First-principles data

Formula & Symmetry & Theory & Calculated band gap [eV] \\
\hline
BaCaAu2P2 & C2/m & hybrid DFT (HSE06) & 0.00 \\
calcium gallate & P21/m & M05 & 6.04 \\